Relaxed structures from a DFT study of an O vacancy holding one H in amorphous In-Al-Zn oxide (In:Al:Zn = 3:1:2)

They can include metastable forms and reference structures, such as a clean host or a free molecule. Learned potentials proposed many of the starting structures, and made any amorphous part.

A periodic cell (Al11HIn33O87Zn22, charge +1), relaxed in r2SCAN:
154
Lattice="12.4592 0 0 0 12.4592 0 0 0 12.4592" pbc="T T T"
Al 2.599 9.176 0.049
O 7.65 12.092 0.032
Zn 8.952 10.41 0.141
In 5.912 10.636 0.103
Zn 12.139 9.8 0.17
O 4.816 0.005 0.342
Zn 10.646 7.156 0.288
In 4.54 3.703 0.446
O 11.073 5.3 0.413
Al 0.345 4.963 0.645
O 1.981 10.803 0.564
Zn 12.07 12.415 0.595
Zn 8.781 0.903 0.961
O 0.257 3.23 1.031
O 5.826 2.133 1.08
O 8.271 4.143 1.422
O 11.485 8.43 1.4
O 8.845 6.986 1.534
O 1.186 6.144 1.558
O 10.559 0.787 1.685
O 1.679 0.873 1.67
O 2.856 8.749 1.745
Zn 2.023 2.767 1.797
O 5.344 5.575 1.798
In 3.243 6.702 1.78
O 3.222 4.195 1.937
Al 5.639 0.548 1.978
O 12.183 11.006 1.977
O 9.031 10.23 2.137
Zn 7.132 2.935 2.334
O 5.882 11.175 2.283
In 9.88 5.08 2.421
In 7.06 6.471 2.547
Zn 0.222 7.376 2.577
In 1.573 10.198 2.63
O 7.524 1.001 2.685
In 11.879 2.025 2.829
In 9.907 8.436 2.9
O 6.142 8.205 3.117
In 10.497 11.508 3.19
O 4.397 0.78 3.289
In 7.252 9.989 3.418
Zn 2.408 0.692 3.453
O 10.96 6.644 3.468
O 10.851 3.631 3.629
In 4.548 4.785 3.647
O 1.302 2.319 3.809
O 1.041 8.553 3.826
Zn 4.541 11.251 3.798
O 6.106 3.213 3.894
O 3.597 6.748 3.858
O 8.367 5.448 3.956
O 2.586 11.307 4.209
O 11.522 0.512 4.315
Al 7.874 0.747 4.429
O 1.288 5.215 4.369
O 10.751 9.771 4.412
O 8.511 11.532 4.521
O 8.463 8.463 4.633
Al 1.799 3.649 4.842
Zn 11.991 5.614 4.796
O 3.538 3.53 4.909
Zn 2.039 7.055 5.043
In 5.068 7.901 4.955
O 5.618 10.106 4.961
O 5.788 5.688 5.083
O 6.313 0.459 5.186
In 4.88 1.955 5.232
Zn 12.206 8.835 5.243
In 7.38 4.071 5.343
O 8.656 2.107 5.384
Zn 10.452 3.223 5.527
In 9.122 6.688 5.655
O 3.123 8.722 5.983
O 10.659 5.162 6.119
O 0.298 7.194 6.089
In 9.315 9.993 6.059
In 11.957 0.063 6.287
O 0.267 10.416 6.285
In 2.366 10.647 6.294
O 1.433 3.335 6.532
In 6.237 11.379 6.534
O 5.956 3.207 6.732
O 7.947 5.447 6.823
O 10.086 11.791 6.908
O 11.129 2.059 7.035
O 3.047 5.925 6.999
O 5.38 7.41 7.023
O 10.011 8.152 7.017
In 5.132 5.201 7.11
O 1.455 0.057 7.244
In 2.771 1.831 7.272
In 9.18 1.201 7.487
O 7.467 9.987 7.478
O 4.251 11.305 7.476
H 4.076 12.269 7.553
Al 2.083 4.599 7.671
In 11.784 6.331 7.683
O 7.227 0.375 7.866
In 3.41 7.852 7.896
Zn 12.432 9.837 8.049
Zn 6.594 8.283 8.23
O 3.425 3.656 8.349
Zn 6.526 2.365 8.409
Zn 12.143 3.091 8.398
O 0.553 4.871 8.463
O 8.49 2.914 8.716
O 2.082 9.523 8.713
In 8.291 5.159 8.844
O 6.129 5.015 8.992
O 12.113 8.171 9
O 10.314 5.92 9.121
O 1.277 2.127 9.208
In 9.883 8.133 9.202
O 4.857 8.728 9.248
In 7.789 11.317 9.243
O 7.896 7.384 9.305
O 12.034 11.233 9.308
In 1.125 0.063 9.494
O 2.257 6.975 9.633
O 9.435 10.147 9.595
O 9.54 0.321 9.686
In 4.163 10.649 9.7
Al 1.212 8.393 9.843
O 5.438 1.958 9.922
Zn 3.72 2.852 10.077
Al 10.537 11.383 10.182
Zn 9.566 2.174 10.302
O 11.275 3.162 10.34
O 2.982 12.193 10.273
O 6.06 11.419 10.372
Al 5.627 5.188 10.633
Zn 10.636 4.952 10.826
O 3.914 4.85 10.947
Al 2.514 5.938 11.04
O 8.64 5.098 11.099
Zn 4.734 7.968 11.083
In 0.768 2.743 11.266
O 9.888 8.002 11.301
O 6.023 6.681 11.438
O 0.554 0.657 11.541
In 6.335 1.053 11.506
O 1.15 4.912 11.521
In 7.932 7.389 11.522
O 1.088 8.898 11.505
O 6.26 3.998 11.742
O 4.144 9.703 11.723
O 8.369 2.197 11.867
O 2.961 2.401 11.874
O 10.727 11.059 11.927
O 3.153 7.198 12.135
Al 7.944 3.889 12.172
O 7.402 9.259 12.289
In 2.704 0.212 12.37

A periodic cell (Al11HIn33O87Zn22, charge +1), relaxed in HSE06:
154
Lattice="12.4592 0 0 0 12.4592 0 0 0 12.4592" pbc="T T T"
O 7.653 12.095 0.049
Al 2.604 9.214 0.075
In 5.91 10.634 0.095
Zn 12.077 9.752 0.171
Zn 8.931 10.424 0.173
O 4.841 0.005 0.323
Zn 10.492 7.141 0.335
In 4.535 3.684 0.423
O 11.045 5.308 0.416
Al 0.309 4.968 0.63
O 2.098 10.84 0.643
Zn 12.064 12.392 0.601
Zn 8.787 0.922 0.975
O 0.234 3.235 1.021
O 5.827 2.134 1.07
O 8.316 4.12 1.415
O 11.42 8.407 1.395
O 1.154 6.116 1.571
O 8.854 6.974 1.645
O 10.574 0.769 1.708
O 1.685 0.91 1.683
O 2.789 8.697 1.743
Zn 2.006 2.819 1.794
O 5.396 5.587 1.826
In 3.205 6.661 1.765
O 3.239 4.243 1.892
Al 5.659 0.546 1.959
O 12.197 10.963 1.952
O 9.044 10.226 2.165
Zn 7.122 2.954 2.313
O 5.897 11.178 2.271
In 9.883 5.074 2.458
Zn 0.194 7.39 2.54
In 7.066 6.49 2.626
In 1.586 10.199 2.637
O 7.531 1.016 2.677
In 11.889 2.016 2.841
In 9.899 8.428 2.948
O 6.169 8.242 3.14
In 10.531 11.492 3.189
O 4.414 0.787 3.263
Zn 2.421 0.716 3.448
In 7.262 10.017 3.425
O 10.972 6.643 3.488
O 10.853 3.609 3.632
In 4.576 4.819 3.634
O 1.306 2.369 3.786
O 3.611 6.774 3.836
O 0.999 8.566 3.818
Zn 4.554 11.284 3.786
O 6.126 3.236 3.889
O 8.394 5.437 3.994
O 2.59 11.309 4.206
O 11.582 0.474 4.309
Al 7.877 0.754 4.417
O 1.304 5.265 4.403
O 10.746 9.781 4.428
O 8.51 11.541 4.518
O 8.472 8.46 4.66
O 3.554 3.549 4.837
Al 1.821 3.691 4.82
Zn 12.007 5.673 4.835
In 5.062 7.939 4.931
O 5.832 5.739 5.033
Zn 2.018 7.129 4.964
O 5.61 10.137 4.96
O 6.321 0.479 5.174
In 4.898 1.98 5.19
In 7.409 4.052 5.331
Zn 12.199 8.851 5.273
O 8.659 2.111 5.375
Zn 10.485 3.244 5.536
In 9.125 6.692 5.693
O 3.1 8.708 5.99
O 10.669 5.184 6.144
O 0.313 7.216 6.13
In 9.309 10.006 6.062
In 11.957 0.06 6.299
O 0.287 10.427 6.308
In 2.373 10.647 6.278
O 1.467 3.32 6.494
In 6.229 11.412 6.523
O 5.956 3.241 6.704
O 7.924 5.443 6.824
O 10.082 11.806 6.893
O 11.121 2.055 7.03
O 5.384 7.462 6.98
O 10.006 8.18 7.014
In 2.786 1.774 7.117
In 5.265 5.283 7.069
O 3.178 5.827 7.165
O 1.456 0.064 7.258
In 9.171 1.208 7.458
O 7.46 10.029 7.457
O 4.248 11.289 7.474
H 4.066 12.243 7.549
Al 2.138 4.5 7.705
In 11.839 6.313 7.717
O 7.231 0.384 7.85
In 3.395 7.826 7.894
Zn 0.026 9.841 8.086
Zn 6.58 8.34 8.198
Zn 6.514 2.4 8.4
Zn 12.113 3.078 8.439
O 3.36 3.413 8.367
O 0.592 4.836 8.444
O 8.495 2.909 8.685
O 2.074 9.503 8.723
In 8.308 5.146 8.836
O 6.15 4.975 8.977
O 12.12 8.165 9.032
O 10.321 5.92 9.1
O 7.894 7.399 9.232
In 9.895 8.128 9.181
O 4.825 8.731 9.226
In 7.799 11.334 9.221
O 1.154 2.108 9.288
O 12.029 11.253 9.312
In 1.123 0.07 9.521
O 9.428 10.136 9.58
O 9.52 0.305 9.688
O 2.252 6.982 9.664
In 4.173 10.649 9.715
O 5.484 1.948 9.946
Al 1.22 8.396 9.878
Zn 3.711 2.741 10.1
Al 10.525 11.369 10.175
Zn 9.535 2.167 10.291
O 2.983 12.183 10.28
O 11.224 3.173 10.37
O 6.081 11.389 10.361
Al 5.614 5.158 10.606
Zn 10.608 4.97 10.839
O 3.902 4.817 10.906
Al 2.503 5.899 11.037
Zn 4.647 7.932 11.049
O 8.613 5.086 11.063
In 0.712 2.725 11.294
O 5.99 6.683 11.35
O 9.83 7.936 11.27
In 7.853 7.448 11.395
In 6.362 1.043 11.518
O 1.129 4.894 11.519
O 1.103 8.96 11.525
O 0.573 0.635 11.58
O 4.152 9.682 11.728
O 6.252 4.023 11.762
O 8.35 2.2 11.867
O 2.963 2.388 11.902
O 10.708 11.04 11.916
O 3.138 7.146 12.142
Al 7.941 3.9 12.173
O 7.393 9.257 12.299
In 2.714 0.234 12.393

A periodic cell (Al11HIn33O87Zn22, charge +1), relaxed in r2SCAN:
154
Lattice="12.4592 0 0 0 12.4592 0 0 0 12.4592" pbc="T T T"
Al 2.574 9.183 0.029
In 5.854 10.6 0.038
O 7.649 12.074 0.061
In 4.447 3.571 0.225
Zn 12.105 9.791 0.176
Zn 8.908 10.394 0.173
Zn 10.538 7.183 0.317
O 4.789 12.434 0.302
O 11.096 5.343 0.468
O 1.938 10.798 0.568
Zn 12.006 12.386 0.618
Al 0.376 5.014 0.678
Zn 8.774 0.914 0.979
O 5.819 2.106 1.018
O 0.287 3.274 1.068
O 8.288 4.151 1.433
O 11.473 8.421 1.403
O 1.273 6.141 1.608
O 8.881 6.998 1.618
O 10.545 0.801 1.715
O 1.632 0.884 1.724
In 3.342 6.746 1.733
O 2.881 8.783 1.733
O 3.329 4.159 1.844
O 5.379 5.721 1.815
Al 5.636 0.514 1.904
Zn 2.059 2.784 1.863
O 12.153 10.991 1.998
O 9.036 10.224 2.155
O 5.875 11.161 2.235
Zn 7.092 2.937 2.255
In 9.91 5.091 2.434
Zn 0.225 7.364 2.546
In 7.087 6.55 2.635
In 1.551 10.195 2.635
O 7.503 1.012 2.673
In 11.902 2.037 2.828
In 9.929 8.448 2.952
O 6.131 8.295 3.093
O 4.363 0.75 3.166
In 10.488 11.524 3.22
In 7.255 10.048 3.419
Zn 2.338 0.655 3.506
O 11.003 6.654 3.495
In 4.582 4.833 3.579
O 10.858 3.626 3.655
Zn 4.503 11.223 3.714
O 1.324 2.378 3.801
O 3.613 6.783 3.848
O 0.993 8.559 3.823
O 6.128 3.206 3.876
O 8.447 5.474 3.988
O 2.578 11.269 4.22
O 11.57 0.521 4.317
Al 7.859 0.772 4.42
O 1.292 5.269 4.445
O 10.739 9.798 4.466
O 8.545 11.584 4.492
O 8.441 8.459 4.633
O 3.573 3.608 4.834
Al 1.832 3.697 4.851
Zn 11.992 5.678 4.867
Zn 2.002 7.135 4.935
In 5.038 8.011 4.898
O 5.583 10.176 4.948
In 4.804 1.899 4.978
O 5.909 5.718 4.97
O 6.316 0.498 5.19
In 7.456 4.049 5.227
Zn 12.196 8.86 5.291
O 8.629 2.155 5.384
Zn 10.522 3.256 5.557
In 9.125 6.704 5.715
O 3.082 8.599 6.004
O 0.318 7.224 6.145
In 9.241 10.034 6.064
O 10.668 5.189 6.197
In 11.953 0.06 6.288
O 0.348 10.441 6.281
In 2.461 10.596 6.381
O 1.511 3.22 6.501
In 6.019 11.484 6.6
In 2.807 1.481 6.839
O 7.88 5.366 6.817
O 5.737 3.168 6.876
O 5.467 7.544 6.927
O 10.084 11.811 6.914
O 9.951 8.212 7.007
O 11.132 2.085 7.056
In 5.504 5.438 7.055
O 1.34 0.099 7.36
H 4.836 3.121 7.369
O 3.38 5.652 7.364
O 7.407 10.104 7.429
In 9.194 1.215 7.496
O 4.129 11.345 7.472
Al 2.305 4.278 7.744
In 11.964 6.255 7.768
O 7.223 0.45 7.881
In 3.43 7.745 7.906
Zn 12.45 9.881 8.043
O 3.507 3.006 8.214
Zn 6.606 8.422 8.219
Zn 12.184 3.071 8.445
Zn 6.607 2.357 8.542
O 0.757 4.775 8.458
O 8.527 2.928 8.728
O 2.075 9.59 8.724
In 8.365 5.142 8.867
O 6.214 4.951 8.991
O 12.123 8.189 8.977
O 10.39 5.91 9.124
O 7.912 7.384 9.199
In 9.917 8.132 9.166
O 4.838 8.752 9.183
In 7.778 11.346 9.207
O 1.218 2.172 9.388
O 12.018 11.209 9.361
In 1.057 0.109 9.546
O 2.226 7.034 9.626
O 9.403 10.14 9.578
In 4.107 10.737 9.553
O 9.534 0.324 9.705
Al 1.206 8.457 9.841
Zn 3.531 2.089 9.945
O 5.477 1.97 10.018
Al 10.503 11.361 10.202
O 3.012 12.392 10.234
Zn 9.584 2.172 10.342
O 6.046 11.401 10.34
O 11.242 3.198 10.387
Al 5.571 5.169 10.583
O 3.863 4.862 10.868
Zn 10.652 4.991 10.89
Al 2.49 5.952 11.009
Zn 4.661 8.007 11
O 8.652 5.123 11.106
O 5.963 6.718 11.294
O 9.84 7.968 11.267
In 0.712 2.759 11.361
In 7.864 7.41 11.403
In 6.391 1.002 11.516
O 1.118 4.958 11.535
O 1.048 8.918 11.508
O 0.509 0.637 11.605
O 4.061 9.755 11.623
O 6.249 4.076 11.765
O 8.359 2.219 11.882
O 2.906 2.317 11.859
O 10.677 11.036 11.945
O 3.123 7.237 12.103
Al 7.929 3.922 12.182
O 7.367 9.24 12.28
In 2.655 0.193 12.425

A periodic cell (Al11HIn33O87Zn22, charge +1), relaxed in HSE06:
154
Lattice="12.4592 0 0 0 12.4592 0 0 0 12.4592" pbc="T T T"
Al 2.584 9.19 0.034
In 5.86 10.604 0.023
O 7.644 12.088 0.078
In 4.439 3.544 0.207
Zn 12.087 9.771 0.175
Zn 8.903 10.421 0.201
Zn 10.477 7.178 0.345
O 4.804 12.426 0.295
O 11.088 5.348 0.468
O 1.98 10.805 0.586
Zn 12.015 12.385 0.618
Al 0.362 5.012 0.668
Zn 8.777 0.937 0.993
O 5.821 2.096 1.009
O 0.278 3.273 1.061
O 8.302 4.136 1.43
O 11.444 8.418 1.404
O 1.268 6.124 1.604
O 10.559 0.797 1.726
O 1.674 0.904 1.706
In 3.331 6.731 1.734
O 8.88 7 1.668
O 2.867 8.761 1.729
O 3.354 4.17 1.819
Al 5.66 0.503 1.894
Zn 2.047 2.818 1.867
O 5.389 5.755 1.857
O 12.169 10.984 1.993
O 9.048 10.222 2.181
O 5.895 11.152 2.227
Zn 7.073 2.946 2.253
In 9.894 5.092 2.452
Zn 0.215 7.362 2.521
In 1.56 10.185 2.624
O 7.504 1.022 2.678
In 7.09 6.572 2.653
In 11.886 2.042 2.846
In 9.935 8.447 2.978
O 4.387 0.742 3.158
O 6.159 8.305 3.151
In 10.509 11.518 3.221
In 7.265 10.062 3.436
Zn 2.356 0.66 3.483
O 11.004 6.648 3.481
In 4.588 4.845 3.586
O 10.834 3.618 3.652
Zn 4.519 11.229 3.701
O 1.309 2.388 3.784
O 3.623 6.793 3.847
O 0.987 8.557 3.805
O 6.128 3.21 3.883
O 8.43 5.482 4.002
O 2.584 11.26 4.195
O 11.583 0.507 4.32
Al 7.851 0.779 4.426
O 1.291 5.274 4.451
O 10.747 9.809 4.475
O 8.541 11.591 4.494
O 8.468 8.463 4.651
O 3.567 3.592 4.784
Al 1.833 3.702 4.832
Zn 11.993 5.711 4.869
Zn 2 7.138 4.924
In 5.027 8.019 4.91
In 4.802 1.895 4.96
O 5.889 5.69 5.009
O 5.577 10.187 4.954
O 6.314 0.506 5.202
In 7.436 4.062 5.233
Zn 12.223 8.884 5.292
O 8.613 2.166 5.389
Zn 10.505 3.273 5.565
In 9.115 6.705 5.735
O 3.079 8.6 6.013
O 0.306 7.231 6.149
In 9.252 10.036 6.067
O 10.664 5.207 6.189
In 11.953 0.059 6.292
O 0.388 10.449 6.297
In 2.489 10.604 6.337
O 1.519 3.23 6.48
In 6.019 11.489 6.598
In 2.788 1.496 6.811
O 7.884 5.361 6.823
O 5.72 3.17 6.892
O 5.448 7.538 6.923
O 10.087 11.816 6.9
O 9.939 8.217 7.01
O 11.118 2.084 7.054
In 5.489 5.437 7.077
O 1.327 0.132 7.359
H 4.822 3.114 7.367
O 3.374 5.651 7.382
O 7.405 10.117 7.421
In 9.192 1.213 7.482
O 4.131 11.316 7.465
Al 2.293 4.275 7.739
In 11.958 6.261 7.764
O 7.237 0.439 7.874
In 3.417 7.747 7.911
Zn 0.064 9.887 8.075
O 3.48 2.991 8.207
Zn 6.594 8.433 8.196
O 0.739 4.774 8.429
Zn 6.609 2.338 8.532
Zn 12.163 3.07 8.464
O 8.527 2.918 8.715
O 2.078 9.557 8.749
In 8.361 5.134 8.864
O 6.217 4.967 9.001
O 12.131 8.179 8.988
O 10.379 5.907 9.101
O 7.912 7.4 9.173
In 9.923 8.128 9.156
O 4.823 8.749 9.176
In 7.79 11.344 9.197
O 1.195 2.176 9.403
O 12.024 11.232 9.357
In 1.06 0.124 9.548
O 2.233 7.016 9.642
O 9.408 10.133 9.574
In 4.114 10.731 9.552
O 9.527 0.311 9.704
Zn 3.545 2.082 9.936
Al 1.21 8.43 9.864
O 5.495 1.959 10.027
Al 10.505 11.354 10.194
O 3.009 12.372 10.226
Zn 9.569 2.167 10.333
O 6.061 11.387 10.326
O 11.234 3.194 10.398
Al 5.582 5.171 10.596
O 3.875 4.857 10.876
Zn 10.637 4.993 10.885
Al 2.497 5.934 11.023
Zn 4.632 7.99 10.988
O 8.64 5.097 11.081
O 9.825 7.905 11.243
O 5.966 6.727 11.287
In 7.838 7.458 11.339
In 0.705 2.751 11.368
In 6.396 1 11.526
O 1.122 4.943 11.535
O 1.058 8.924 11.521
O 0.524 0.636 11.608
O 4.075 9.746 11.627
O 2.914 2.306 11.84
O 6.244 4.086 11.789
O 8.353 2.218 11.883
O 10.679 11.03 11.936
O 3.126 7.219 12.111
Al 7.929 3.921 12.182
O 7.375 9.255 12.272
In 2.668 0.194 12.42

A periodic cell (Al11HIn33O87Zn22, charge +1), relaxed in r2SCAN:
154
Lattice="12.4592 0 0 0 12.4592 0 0 0 12.4592" pbc="T T T"
In 2.715 0.359 0.002
In 5.851 10.665 0.045
O 7.677 12.075 0.046
Al 2.548 9.477 0.13
Zn 8.878 10.387 0.132
Zn 11.962 9.696 0.182
O 4.87 0.079 0.3
Zn 10.338 7.115 0.335
In 4.596 3.775 0.429
O 10.964 5.304 0.367
Al 0.212 4.995 0.613
Zn 11.948 12.341 0.564
O 2.317 11.03 0.894
Zn 8.755 0.945 1.024
O 0.191 3.268 1.029
O 5.852 2.186 1.054
O 8.509 3.933 1.331
O 11.341 8.348 1.386
O 10.548 0.748 1.722
O 1.546 1.024 1.749
O 0.924 6.07 1.709
O 8.843 6.896 1.722
O 2.451 8.671 1.666
Zn 2.013 2.936 1.822
O 5.843 5.123 1.847
In 2.91 6.666 1.767
O 3.237 4.395 1.851
O 12.16 10.909 1.904
Al 5.689 0.598 1.96
O 9.02 10.196 2.118
O 5.856 11.213 2.244
Zn 7.053 3.168 2.274
In 9.927 5.009 2.47
Zn 0.101 7.474 2.624
O 7.489 1.04 2.654
In 1.524 10.259 2.749
In 11.991 1.952 2.815
In 7.092 6.488 2.853
O 6.108 8.28 3.002
In 9.844 8.415 2.965
O 4.387 0.853 3.199
In 10.501 11.481 3.197
In 7.221 10.036 3.368
Zn 2.404 0.761 3.471
In 4.628 4.869 3.569
O 10.923 6.651 3.625
O 10.959 3.566 3.657
O 3.616 6.814 3.72
O 1.388 2.478 3.796
Zn 4.539 11.347 3.771
O 6.189 3.228 3.937
O 0.956 8.593 3.905
O 8.507 5.309 4.044
O 11.706 0.409 4.284
O 2.597 11.357 4.263
Al 7.86 0.726 4.377
O 8.543 11.536 4.444
O 1.366 5.35 4.494
O 10.717 9.762 4.452
O 8.394 8.4 4.635
O 5.937 5.937 4.833
O 3.631 3.703 4.881
Al 1.889 3.76 4.868
Zn 12.054 5.702 4.902
In 5.05 8.021 4.876
O 5.585 10.162 4.928
Zn 2.037 7.191 4.97
O 6.309 0.443 5.14
In 4.906 2.005 5.117
In 7.593 3.898 5.337
O 8.725 2.021 5.361
Zn 12.145 8.859 5.374
Zn 10.676 3.225 5.552
In 9.218 6.664 5.679
O 3.105 8.625 5.992
In 9.219 10.013 6.054
O 10.751 5.145 6.233
O 0.342 7.25 6.219
In 11.986 0.043 6.309
O 0.365 10.443 6.326
In 2.48 10.642 6.385
O 1.517 3.257 6.501
O 6.006 3.267 6.628
In 6.025 11.473 6.597
O 7.909 5.443 6.784
In 2.894 1.572 6.941
In 5.456 5.349 6.929
O 5.434 7.487 6.942
O 10.083 11.797 6.866
O 10.001 8.212 6.997
O 11.175 2.047 7.063
O 3.341 5.716 7.293
O 1.417 0.132 7.362
In 9.171 1.187 7.436
O 7.399 10.084 7.433
O 4.16 11.295 7.512
Al 2.291 4.351 7.713
In 11.976 6.273 7.815
O 7.177 0.459 7.868
In 3.444 7.758 7.914
Zn 0.021 9.861 8.087
Zn 6.576 8.393 8.192
O 3.451 3.13 8.287
Zn 6.539 2.553 8.35
Zn 12.226 3.058 8.435
O 0.766 4.79 8.499
O 8.512 2.934 8.644
O 2.107 9.564 8.748
In 8.356 5.16 8.805
O 6.204 4.811 8.894
O 10.376 5.94 9.126
O 12.14 8.211 9.088
O 7.892 7.374 9.171
In 9.903 8.14 9.171
In 7.757 11.36 9.205
O 4.842 8.681 9.265
O 12.032 11.277 9.312
H 5.121 0.938 9.515
O 1.223 2.182 9.477
O 9.403 10.148 9.53
In 1.147 0.098 9.558
O 9.514 0.311 9.646
In 4.094 10.645 9.586
O 2.246 7.052 9.719
O 5.401 1.803 9.86
Al 1.244 8.489 9.923
Zn 3.365 2.724 10.115
Al 10.507 11.369 10.144
Zn 9.536 2.161 10.238
O 11.188 3.181 10.341
O 6.008 11.471 10.322
O 3.015 12.245 10.351
Al 5.563 5.077 10.473
O 3.84 4.723 10.706
Zn 10.584 4.975 10.847
O 8.584 5.112 11.041
Al 2.474 5.831 10.986
Zn 4.553 7.889 11.107
O 5.914 6.597 11.243
In 7.763 7.428 11.334
O 9.748 8 11.283
In 0.562 2.711 11.403
O 1.07 4.911 11.533
O 1.115 9.162 11.545
O 0.546 0.601 11.63
In 6.415 1.097 11.586
O 6.241 3.897 11.587
O 4.085 9.668 11.719
O 8.32 2.167 11.777
O 10.663 11.025 11.891
O 2.971 2.455 12.011
Al 7.941 3.88 12.127
O 3.185 6.9 12.188
O 7.311 9.254 12.223

A periodic cell (Al11HIn33O87Zn22, charge +1), relaxed in HSE06:
154
Lattice="12.4592 0 0 0 12.4592 0 0 0 12.4592" pbc="T T T"
In 5.849 10.676 0.028
Al 2.551 9.486 0.117
O 7.666 12.098 0.067
Zn 11.961 9.687 0.18
Zn 8.869 10.426 0.167
O 4.875 0.076 0.298
In 4.589 3.752 0.425
O 10.967 5.316 0.362
Zn 10.291 7.114 0.36
Al 0.209 4.999 0.604
Zn 11.945 12.337 0.566
O 2.301 11.033 0.873
Zn 8.752 0.978 1.048
O 0.186 3.274 1.025
O 5.855 2.178 1.053
O 8.517 3.93 1.336
O 11.312 8.357 1.385
O 10.555 0.744 1.737
O 1.573 1.037 1.741
O 0.936 6.073 1.689
O 2.471 8.68 1.651
Zn 2.003 2.957 1.821
O 3.255 4.403 1.835
In 2.908 6.673 1.76
O 8.84 6.891 1.767
O 5.868 5.106 1.882
O 12.166 10.907 1.91
Al 5.707 0.588 1.96
O 9.024 10.191 2.147
O 5.87 11.202 2.236
Zn 7.026 3.198 2.273
In 9.917 5.006 2.49
Zn 0.086 7.471 2.594
O 7.486 1.041 2.665
In 1.531 10.252 2.726
In 11.984 1.95 2.83
In 7.096 6.478 2.878
O 6.141 8.271 3.044
In 9.844 8.409 2.987
O 4.405 0.843 3.197
In 10.511 11.476 3.206
In 7.224 10.041 3.379
Zn 2.424 0.768 3.457
In 4.628 4.875 3.572
O 10.934 6.642 3.594
O 10.942 3.551 3.653
O 3.632 6.819 3.698
O 1.376 2.485 3.783
Zn 4.551 11.346 3.761
O 0.959 8.59 3.875
O 6.195 3.22 3.955
O 8.505 5.31 4.07
O 2.599 11.341 4.238
O 11.707 0.401 4.291
Al 7.847 0.727 4.386
O 1.366 5.354 4.494
O 10.721 9.768 4.458
O 8.537 11.538 4.451
O 8.421 8.398 4.657
O 3.624 3.685 4.837
Al 1.889 3.765 4.849
Zn 12.056 5.739 4.903
O 5.922 5.927 4.851
Zn 2.04 7.195 4.95
In 5.054 8.012 4.881
O 5.584 10.158 4.929
In 4.905 2.005 5.117
O 6.301 0.44 5.153
In 7.577 3.897 5.349
O 8.705 2.023 5.374
Zn 12.177 8.885 5.361
Zn 10.673 3.243 5.56
In 9.201 6.663 5.709
O 3.109 8.615 5.991
In 9.229 10.013 6.056
O 10.748 5.165 6.224
O 0.328 7.258 6.214
In 11.988 0.045 6.312
O 0.401 10.452 6.338
In 2.502 10.635 6.344
O 1.523 3.265 6.479
O 5.991 3.276 6.636
In 6.023 11.468 6.594
O 7.91 5.428 6.795
In 2.87 1.581 6.917
In 5.454 5.349 6.947
O 5.424 7.481 6.938
O 10.092 11.798 6.858
O 9.983 8.215 7.006
O 11.166 2.046 7.061
O 3.347 5.711 7.303
O 1.396 0.162 7.372
In 9.173 1.18 7.422
O 7.398 10.096 7.426
O 4.155 11.268 7.494
Al 2.284 4.351 7.7
In 11.969 6.281 7.806
O 7.19 0.447 7.858
In 3.441 7.753 7.912
Zn 0.079 9.876 8.115
Zn 6.569 8.402 8.174
Zn 6.549 2.531 8.34
O 3.421 3.115 8.279
Zn 12.213 3.061 8.452
O 0.753 4.793 8.465
O 8.514 2.923 8.629
In 8.351 5.154 8.811
O 2.111 9.531 8.759
O 6.205 4.825 8.906
O 10.368 5.94 9.102
O 12.146 8.202 9.087
O 7.89 7.386 9.153
In 9.906 8.136 9.165
In 7.763 11.361 9.196
O 4.826 8.686 9.253
O 12.036 11.29 9.324
H 5.156 0.923 9.541
O 1.208 2.192 9.503
O 9.4 10.141 9.535
In 1.14 0.118 9.566
O 9.507 0.299 9.648
In 4.091 10.644 9.576
O 2.257 7.033 9.728
O 5.428 1.791 9.873
Al 1.248 8.46 9.93
Zn 3.359 2.734 10.111
Al 10.504 11.362 10.143
Zn 9.517 2.158 10.231
O 11.176 3.179 10.347
O 6.013 11.457 10.302
O 2.995 12.218 10.349
Al 5.574 5.087 10.487
O 3.853 4.72 10.711
Zn 10.577 4.985 10.841
O 8.582 5.083 11.018
Al 2.483 5.816 10.996
Zn 4.53 7.886 11.093
O 5.919 6.616 11.236
In 7.737 7.484 11.287
O 9.732 7.941 11.262
In 0.534 2.709 11.413
O 1.075 4.899 11.53
O 1.117 9.141 11.546
O 0.547 0.613 11.638
In 6.419 1.107 11.607
O 6.24 3.919 11.617
O 4.091 9.671 11.716
O 8.313 2.174 11.783
O 10.662 11.021 11.889
O 2.997 2.444 12.009
Al 7.945 3.885 12.134
O 3.195 6.883 12.192
O 7.316 9.281 12.217
In 2.717 0.362 12.457
